{"compound": "Bi1 In1 Ni2", "space_group": "P4mm, tetragonal", "method": "hybrid DFT (HSE06)", "heat of formation [eV/atom]": 0.06}